DFT results

PBEsol+DMFT gives neutral Zr on the Hf site in HfZrMnFe (F-43m) (32-atom cell) a largest local d moment surviving at long times in the paramagnet of 0.517 μ_B and a highest instantaneous on-site magnetic moment of the d electrons of 1.899 μ_B. PBEsol+DMFT gives a (100) film of manganese aluminum (MnAl) (about 8 Å thick (on the ordered crystal's own axes), with Ga for the outermost Al) a largest local d moment surviving at long times in the paramagnet of 2.946 μ_B and a highest instantaneous on-site magnetic moment of the d electrons of 3.248 μ_B. PBEsol+DMFT predicts that AgMnSe2(11-20) (R3m) (3.7 Å film) (remark: not the ground state) has a largest local d moment surviving at long times in the paramagnet of 3.771 μ_B and a highest instantaneous on-site magnetic moment of the d electrons of 3.906 μ_B. PBEsol+DMFT gives NbCuTe2 (P21/m) a largest local d moment surviving at long times in the paramagnet of 0.114 μ_B, a highest instantaneous on-site magnetic moment of the d electrons of 1.732 μ_B and a quasiparticle mass enhancement 1/Z of 1.092. PBEsol+DMFT predicts that a Ga dopant on a Pt site in L12-ordered CoPt3 (1 in 24) has a largest local d moment surviving at long times in the paramagnet of 1.637 μ_B and a highest instantaneous on-site magnetic moment of the d electrons of 1.923 μ_B. PBEsol+DMFT predicts that La3FeAl3Si2 (P31m) has a largest local d moment surviving at long times in the paramagnet of 0.881 μ_B and a highest instantaneous on-site magnetic moment of the d electrons of 1.978 μ_B. PBEsol+DMFT gives a neutral C monovacancy (site 4 of 4) in WMo3C2 (P2) (24-atom cell) a largest local d moment surviving at long times in the paramagnet of 0.110 μ_B and a highest instantaneous on-site magnetic moment of the d electrons of 1.767 μ_B. PBEsol+DMFT predicts that an Al dopant on a Pt site in FePtPdCu (I-4m2) (1 in 8) has a largest local d moment surviving at long times in the paramagnet of 2.855 μ_B and a highest instantaneous on-site magnetic moment of the d electrons of 2.988 μ_B. PBEsol+DMFT gives a Zr dopant on a Nb site (site 2 of 2) in MnNb2S4Se2 (P3m1) (1 in 8) (remark: not the ground state) a largest local d moment surviving at long times in the paramagnet of 2.935 μ_B and a highest instantaneous on-site magnetic moment of the d electrons of 3.228 μ_B. PBEsol+DMFT gives a Pt dopant on a Co site (8-fold site) in Sc3TaCo4 (P4/mmm) (1 in 16) a largest local d moment surviving at long times in the paramagnet of 0.408 μ_B and a highest instantaneous on-site magnetic moment of the d electrons of 1.467 μ_B. PBEsol+DMFT gives Zr3PtNi2Zn3(10-10) (P-62m) (12.0 Å film) a largest local d moment surviving at long times in the paramagnet of 0.051 μ_B, a highest instantaneous on-site magnetic moment of the d electrons of 1.030 μ_B and a quasiparticle mass enhancement 1/Z of 1.046. PBEsol+DMFT predicts that α-Sr2VO4 (I4/mmm) has a largest local d moment surviving at long times in the paramagnet of 0.688 μ_B and a highest instantaneous on-site magnetic moment of the d electrons of 1.577 μ_B. PBEsol+DMFT gives FeIr2 (C2/m) (remark: not the ground state) a largest local d moment surviving at long times in the paramagnet of 1.149 μ_B, a highest instantaneous on-site magnetic moment of the d electrons of 2.147 μ_B and a quasiparticle mass enhancement 1/Z of 1.891. PBEsol+DMFT predicts that dinickel germanide (Ni2Ge) (P63/mmc) has a largest local d moment surviving at long times in the paramagnet of 0.085 μ_B and a highest instantaneous on-site magnetic moment of the d electrons of 0.994 μ_B. PBEsol+DMFT predicts that Mo2CoNi (P4/mmm) has a largest local d moment surviving at long times in the paramagnet of 0.397 μ_B and a highest instantaneous on-site magnetic moment of the d electrons of 1.758 μ_B. PBEsol+DMFT predicts that Pd2Sn3 (P63/mmc) has a largest local d moment surviving at long times in the paramagnet of 0.018 μ_B, a highest instantaneous on-site magnetic moment of the d electrons of 0.708 μ_B and a quasiparticle mass enhancement 1/Z of 1.008.